Calculated properties

thermal (plasma-free) ALD of Ru on Ru(10-15), Ru(Me-amd)2(CO)2 + H2 chemistry, doses: 10 Pa for 2 s then 100 Pa for 10 s, with 5 s purges, Me-amd: N,N'-dimethylacetamidinate / a mean-field microkinetic model on r2SCAN+rVV10//rev-vdW-DF2 (worse than guessing on published processes) (remark: this model missed its lab check; every site acts as a step edge in the model; the precursor already loosens a ligand as it lands; the model has no sink for the precursor's carbon, so any that stays limits growth; no growth of Ru, with solid C favoured; that may be false, as this functional puts deposition too far uphill) / net growth per cycle of ruthenium at a deposition temperature of 100 °C 0.021 atoms/nm²
Ti (P63/mmc), freestanding (10-10) thin film (t = 1.27 nm), 10 atomic layers, both surfaces Ti-terminated and cleaved 0.85 Å above the next layer, T = 300 K, transport along [0001] / RPBE on rescaled r2SCAN geometries (remark: not checked against measurements; functionals differ widely on its moments) / ballistic conductance per unit width at E − EF = -0.2 eV 7.34 G₀/nm / ballistic conductance per unit width at E − EF = -0.1 eV 7.65 G₀/nm / ballistic conductance per unit width at E − EF = +0.1 eV 9.95 G₀/nm / ballistic conductance per unit width at E − EF = +0.2 eV 12.0 G₀/nm
amorphous oxide with a metal composition of In:Ga:Zn = 2:1:1, O atom (bonded to 2 In, 1 Ga and 1 Zn; 2.80 Å from the defect) at an O vacancy holding one H (charge -1; as H on metal; the missing O was bonded to 3 In and 1 Zn; nearest metals Zn at 1.7 Å, In at 1.9 Å, In at 2.0 Å, In at 2.4 Å and Ga at 3.7 Å) / HSE06 on r2SCAN geometries (remark: such values missed their lab check; a learned potential made the glass; it may ionize in a larger cell; metals trap two of the electrons, and in HSE06 such forms are almost never as stable as charge +1) / ¹⁷O QCC (C_Q) 1.10 MHz
amorphous Ga-Zn oxide (Ga:Zn = 5:1), Ga atom (with a share of the trapped electrons; neighbours O at 1.92, 1.92, 2.11 and 2.27 Å; nearest metal Ga at 2.43 Å; 1.69 Å from the defect) at an O vacancy holding one H (charge -1; as H on metal; the missing O was bonded to 3 Ga and 1 Zn; nearest metals Ga at 1.6 Å, Ga at 1.7 Å, Ga at 2.3 Å, Zn at 2.6 Å and Ga at 3.4 Å) / r2SCAN meta-GGA (remark: not checked against measurements; a learned potential made the glass; metals trap two of the electrons; without the cell's charged background, about 0.2 eV higher per unit of positive charge; with the core hole its sign may differ) / initial-state Ga 1s core-level binding energy shift relative to the Ga average in the defect-free film -0.23 eV / initial-state Ga 1s core-level binding energy shift relative to the same atom in the defect-free structure -0.32 eV
amorphous In-Ga-O with In:Ga = 1:2, nearest metal to an H on metal at an O vacancy holding two H (charge +2) / r2SCAN ΔSCF (remark: not checked against measurements; a learned potential made the glass; some sites aren't minima in HSE06; some sites include a lasting rearrangement of the glass) / 1σ spread of the Ga 2p core-level binding-energy shift over 8 sites where that atom is Ga 0.21 eV
aqueous H2O2 with HCl oxidizing the Si-Si bond of the Si native-oxide model cluster SiH(OSiH3)2-SiH3, +3 explicit H2O, [etchant] = 1 mol/L, preassociated, alternative to the lowest path, stepwise oxidation / PBE0-D3(BJ)/SMD//B3LYP-D4 (remark: this method missed its lab check) / free energy of activation ΔG_act (25 °C, max. rise from reactants or any prior minimum) 107.3 kJ mol⁻¹
α-cristobalite SiO2(101) with 2.4 OSiMe3 and 2.4 OH per nm², C atom (in a molecule with no bond to the surface; bonded to 2 H and 2 C) of intact adsorbed EtCOOH, coverage 0.61 per nm² / r2SCAN on r2SCAN+rVV10 geometries (remark: one of several forms of this termination; at best metastable, as a reacted form is lower) / atoms-in-molecules (AIM) charge on C in the ground state 0.03 e / final-state partial charge on C from Bader analysis, including the charge of the core hole -1.09 e / number of electrons gained by the adsorbate on core-hole formation from Bader analysis, which overestimates the charge transfer 0.08
HfB2 (P6/mmm), F_i defect, p(F2) = 1 bar, compound formation neglected / PBEsol on rescaled r2SCAN geometries (remark: not checked against measurements) / common logarithm of the equilibrium F-to-host atom ratio in solid solution at 100 °C -50.1 / common logarithm of the equilibrium F-to-host atom ratio in solid solution at 400 °C -29.9 / common logarithm of the equilibrium F-to-host atom ratio in solid solution at 800 °C -20.6
wurtzite GaN (P63mc), Mg_Ga–Sc_Ga center, net charge -1 e / r2SCAN meta-GGA (remark: such values missed their lab check) / initial-state N 1s core-level binding energy shift relative to the pristine crystal for an atom 1.2 Å from the defect center -1.48 eV / initial-state N 1s core-level binding energy shift relative to the pristine crystal for an atom 2.2 Å from the defect center -0.85 eV / initial-state chemical shift of the N 1s binding energy with respect to the defect-free host, averaged over 2 atoms located 2.6 Å from the center of the defect -1.12 eV / initial-state chemical shift of the N 1s binding energy with respect to the defect-free host, averaged over 2 atoms located 3.2 Å from the center of the defect -0.78 eV / initial-state N 1s core-level binding energy shift relative to the pristine crystal for an atom 3.5 Å from the defect center -1.12 eV / initial-state N 1s core-level binding energy shift relative to the pristine crystal for an atom 4.6 Å from the defect center -0.13 eV
amorphous InGaZnO4 (a-InGaZnO4), O atom (bonded to 3 In and 1 Zn; 3.64 Å from the defect) at an O vacancy (charge +2; the missing O was bonded to 2 Ga and 1 Zn; nearest metals Zn at 2.1 Å, Ga at 2.4 Å, Zn at 2.9 Å, Ga at 2.9 Å and In at 3.1 Å) / HSE06 on r2SCAN geometries (remark: such values missed their lab check; a learned potential made the glass) / ¹⁷O QCC (C_Q) -3.36 MHz
polar orthorhombic (Pca21) HfO2 with La on 6.25% of the cation sites and V on 6.25% of the cation sites, stress-free, one quasi-random Hf28La2V2O64 cell, uniform polarization reversal through the tetragonal structure / r2SCAN+rVV10 (remark: not checked against measurements; the tetragonal structure is distorted) / activation barrier for ferroelectric switching 17.5 meV per formula unit / ΔE(reversed − initial), same dopant site occupancy -5.6 meV per formula unit / Ps = ΔP/2 along the c axis 43.7 μC/cm²
AlN (P63mc), N-site H at an a+c mixed threading dislocation (TMD), Burgers vector b = 1/3⟨11-23⟩, ξ ∥ [0001], glide plane (1-100), most stable core structure found, defect spacing of 10.0 Å along the dislocation line / r2SCAN meta-GGA (remark: this method missed its lab check in Si; the core shifts or is rebuilt, so it depends on the defects' spacing; may not be converged with the cell's size) / defect–dislocation interaction energy, attraction counted as positive, Fermi energy 0.9 eV above the valence band edge 3.61 eV / defect–dislocation interaction energy, attraction counted as positive, Fermi energy 3.58 eV above the valence band edge 4.81 eV
amorphous Ga-Zn oxide (Ga:Zn = 1:2), Zn atom (bonded to 5 O at 1.97 to 2.47 Å), defect-free, quenched sample 4 / r2SCAN meta-GGA (remark: such values missed their lab check; a learned potential made the glass) / C_Q (e²qQ/h) of ⁶⁷Zn 17.6 MHz / EFG tensor asymmetry 0.88
TiSi2 (Fddd), Re_i defect / RPBE on r2SCAN geometries (remark: not checked against measurements; it pushes an atom of Ti off its site) / solution energy of Re relative to bulk Re 2.86 eV
AlP (F-43m) with Cd on 3.12% of the Al sites (7.6×10²⁰ cm⁻³), periodic array of neutral dopants, at the undoped r2SCAN lattice, no spin-orbit coupling / r2SCAN meta-GGA (remark: the same calculation in HSE06 missed its lab check) / optical effective mass of the undoped host at the same hole concentration in the rigid-band approximation 0.642 m_0 / unscreened plasmon energy of the undoped host at matched hole density in the rigid-band approximation (RBA) 1.28 eV
single Cl atom inserted into amorphous W64B20N16, zero-point energy omitted, average of the model structures / PBEsol on rescaled r2SCAN geometries (remark: not checked against measurements; a most stable site has a host atom moved to another place, and a lower one may have been missed; an unconverged hop may be higher; leaves out a cell with no converged saddle; for H in metallic glasses such barriers are mostly above the measured ones; a learned potential made the glass) / energy barrier to diffusion E_diff 4.30 eV
isolated Sr atom on a suspended pristine GaSe monolayer, at the top of the penetration barrier / r2SCAN+rVV10 / sheet distortion energy (E_dist) 3.97 eV
interstitial B at the coincidence interface of Al-terminated θ-CuAl2(001) with Ti(0001), A = 1.08 nm² per solute, coincidence lattice of 3:15 surface meshes, azimuthal rotation 15°, Ti strained by 0.1% and -3.6% / DFT (PBEsol) (remark: not checked against measurements; an idealized interface, with no sites tried inside the Ti; the partner has distorted; may depend strongly on the coverage; the interface was relaxed in a higher electronic state) / segregation energy of the most favorable segregation site, with respect to an interstitial site in bulk CuAl2 (negative for binding) -2.50 eV
bare non-crystalline Al2O3, Zr atom (bonded to 4 Cl, and to 2 O of the surface) of intact adsorbed ZrCl4, 0.90 nm⁻² coverage / PBEsol ΔSCF on r2SCAN+rVV10 geometries (remark: its lab check passed, but had no case like this; one small patch, and a learned potential made the glass; its calibration, in a metal, may not carry over; at best metastable, as a reacted form is lower; less sure for a transition metal in a compound) / BE(Zr 3d5/2) relative to E_vac of the surface prior to adsorption (single-line experimental calibration) 187.96 eV
bimolecular gas-phase insertion step SiHCl + MoOCl4 → MoO(SiHCl2)Cl3 / PBE0-D3(BJ)//ωB97X-D3(BJ) (remark: the same calculation in ωB97M-V missed its lab check on transition metals' reaction enthalpies) / enthalpy change from reactants to products at 298 K -267.3 kJ mol⁻¹
near-surface diffusion of atomic P into the Pd(111) slab, 1.7 P atoms per nm², from the lowest-energy adsorption site to the lowest-energy subsurface site at depth ≤ 2.15 Å / rev-vdW-DF2 (remark: not checked against measurements) / overall energy barrier without zero-point correction 1.09 eV / change in the energy barrier on including zero-point energy -0.01 eV / pre-exponential factor at 300 °C 4.8e+12 s⁻¹
amorphous Si3N4 (F: 4.3 nm⁻², NH: 4.3 nm⁻²), O atom (in C2H3O2; bonded to C, and to Si of the surface) of reacted acetic acid (split into C2H3O2 (on Si) and H (on N)), 0.86 nm⁻² coverage / PBEsol ΔSCF on r2SCAN+rVV10 geometries (remark: not checked against measurements; one small patch, and a learned potential made the glass; the surface is metastable, as it has a lower form; other products may be lower) / ΔBE(O 1s) vs. O bonded to C in AcOH(g) -0.63 eV
polar orthorhombic Pca21 phase of HfO2 in which lanthanum replaces 6.25% of the cations, filling consecutive cation planes normal to c one at a time, and 1.56% of the oxygen atoms are removed for charge balance, 0 GPa, relaxed Hf30La2O63 supercell, single domain, 1-axis on the long axis, 3-axis on the polarization vector as defined from cubic fluorite / HSE06 hybrid DFT (remark: not checked against measurements) / piezoelectric tensor component e33 -1.44 C/m² / piezoelectric tensor component e31 -1.96 C/m² / piezoelectric tensor component e32 -1.51 C/m² / piezoelectric tensor component e15 -0.33 C/m² / piezoelectric tensor component e24 0.52 C/m²
reactant complex of the gas-phase reaction MoO2(acac)2 + cyclo[NHSiH2NHSiH2] → MoO(cyclo[NSiH2NHSiH2])(acac)2(OH), singlet; second reactant: a molecular model of a silazane ring of two Si; surface modeled: silicon nitride; acac: acetylacetonate / ωB97X-D3(BJ) / length of the H–N bond that is cleaved in the reaction 1.01 Å / Mayer bond order of the reaction's scissile H–N bond 0.93 / r_Mo–N (bond formed during the reaction) 3.92 Å / Mayer bond order of the Mo–N bond formed in the reaction 0.00 / r_H–O (bond formed during the reaction) 2.14 Å / Mayer bond order of the H–O bond formed in the reaction 0.03